Computed values

compound	space group	case	theory	isotropic HFCC for ¹³C [MHz]	dipolar part of the ¹³C hyperfine interaction, (A∥ − A_iso)/2 [MHz]	atomic spin population (Voronoi partitioning) [electrons]
C	Fd-3m	interstitial C next to interstitial H, charge 0, spin 1/2, about Cs symmetry, nucleus: C with 3 C at 1.32 to 1.42 Å, part of the defect and with the most spin	DD-PBE0 on HSE06 geometries	78.8	79.0	0.656